DFT results

Crystal  Space group  Method  Result
PdRu3Y4  #123  r²SCAN  EFG V_zz (Y) 0.79 ×10²¹ V/m²; (V_xx − V_yy)/V_zz at the Y site 0.89; EFG V_zz (Pd) 1.17 ×10²¹ V/m²; (V_xx − V_yy)/V_zz at the Pd site 0.00; abs(C_Q) for Pd 18.7 MHz; Pd NQR frequency ν_NQR (highest line) 5.62 MHz
SnFr2TeSe2  #12  r2SCAN+rVV10  EFG V_zz (Sn) -13.1 ×10²¹ V/m²; (V_xx − V_yy)/V_zz at the Sn site 0.79; EFG V_zz (Te) 64.7 ×10²¹ V/m²; (V_xx − V_yy)/V_zz at the Te site 0.03
DyNi3Al9  R32  r²SCAN  EFG V_zz (Ni) 0.77 ×10²¹ V/m²; (V_xx − V_yy)/V_zz at the Ni site 0.35; abs(C_Q) for Ni 3.01 MHz; Ni NQR frequency ν_NQR (highest line) 1.54 MHz
AgCuPt2  #160  r²SCAN  EFG V_zz (Cu) -2.90 ×10²¹ V/m²; (V_xx − V_yy)/V_zz at the Cu site 0.00; abs(C_Q) for Cu 15.4 MHz; Cu NQR frequency ν_NQR (highest line) 7.70 MHz; EFG V_zz (Ag) -4.49 ×10²¹ V/m²; (V_xx − V_yy)/V_zz at the Ag site 0.00
Cu2Fe  #139  r²SCAN  EFG V_zz (Fe) 6.03 ×10²¹ V/m²; (V_xx − V_yy)/V_zz at the Fe site 0.00; EFG V_zz (Cu) -0.57 ×10²¹ V/m²; (V_xx − V_yy)/V_zz at the Cu site 0.00; abs(C_Q) for Cu 3.03 MHz; Cu NQR frequency ν_NQR (highest line) 1.51 MHz
VPtTe4  #12  r2SCAN+rVV10  EFG V_zz (V) -4.67 ×10²¹ V/m²; (V_xx − V_yy)/V_zz at the V site 0.87; abs(C_Q) for V 5.88 MHz; V NQR frequency ν_NQR (highest line) 1.16 MHz
Zn4Au3PdCa2  #115  r²SCAN  EFG V_zz (Ca) 1.28 ×10²¹ V/m²; (V_xx − V_yy)/V_zz at the Ca site 0.00; abs(C_Q) for Ca 1.27 MHz; Ca NQR frequency ν_NQR (highest line) 0.271 MHz; EFG V_zz (Pd) 4.03 ×10²¹ V/m²; (V_xx − V_yy)/V_zz at the Pd site 0.00
Pt4NiFe  #65  r²SCAN  EFG V_zz (Fe) -2.33 ×10²¹ V/m²; (V_xx − V_yy)/V_zz at the Fe site 0.04; EFG V_zz (Ni) -2.85 ×10²¹ V/m²; (V_xx − V_yy)/V_zz at the Ni site 0.74; abs(C_Q) for Ni 11.2 MHz; Ni NQR frequency ν_NQR (highest line) 6.07 MHz